First-principles data

With r2SCAN on HSE06 geometries, we obtain for substitutional titanium on the aluminum site complexed with substitutional zinc on the aluminum site in aluminum nitride (AlN) (charge +1, spin 1/2, about Cs symmetry, nucleus: N with 3 Al at 1.90 to 1.91 Å and 1 Zn at 2.21 Å, with the most spin) (remark: in a test radical the isotropic part was over 25% off the all-electron value) an isotropic ¹⁴N hyperfine coupling a of 31.3 MHz and an axial ¹⁴N hyperfine coupling b (A∥ = a + 2b) of 25.5 MHz.